Calculated properties

| formula | symmetry | case | theory | formation energy from the elements [eV/atom] | measured |
|---|---|---|---|---|---|
| OsIr$_{3}$Pt$_{4}$Si$_{4}$ | P$\bar{4}$3m, No. 215 | - | OFR2 | -0.56 | - |
| GeVO$_{4}$ | I4$_{1}$md, No. 109 | - | r2SCAN+U | -2.20 | - |
| TiPd$_{2}$Be | Fm$\bar{3}$m, No. 225 | - | DFT (r2SCAN) | -0.50 | - |
| Cs$_{7}$GeAs$_{7}$S$_{15}$ | P1, No. 1 | - | r2SCAN+rVV10 | -0.77 | - |
| antifluorite dilithium oxide | - | - | HSEsol | -1.93 | formation enthalpy -596 kJ/mol (298 K) |
| Hf$_{3}$NiAs$_{7}$ | Pnma, No. 62 | - | DFT (r2SCAN) | -0.71 | - |
| K3PtO4 | Pnnm | - | DFT (r2SCAN) | -1.17 | - |
| Ba4Sc3NpO12 | Im-3m | no spin | DFT (r2SCAN) | -3.35 | - |
| Ba$_{3}$PtZrSe$_{2}$S$_{4}$ | Cc, No. 9 | - | DFT (r2SCAN) | -1.88 | - |
| TaPtAl | P6$_{3}$/mmc, No. 194 | - | DFT (r2SCAN) | -0.69 | - |
| ordered CoSe$_{0.5}$S$_{1.5}$ | P2$_{1}$2$_{1}$2$_{1}$, No. 19 | - | DFT (r2SCAN) | -0.41 | - |
| Cs$_{3}$Li$_{2}$MgPSeS | P4/nmm, No. 129 | - | rev-vdW-DF2 | -1.08 | - |
| TbY$_{2}$Au$_{2}$As$_{4}$ | C2/m, No. 12 | - | DFT (r2SCAN) | -1.14 | - |
| tin(II) tungstate | Pnma, No. 62 | - | DFT (r2SCAN) | -1.99 | SnWO4 (phase not stated): formation enthalpy -1163 kJ/mol (298 K) |
| SrCu$_{2}$Si | Cmcm, No. 63 | - | DFT (r2SCAN) | -0.24 | - |
| Mo7Tc2Sn | P4/nmm | - | r2SCAN+rVV10 | 0.03 | - |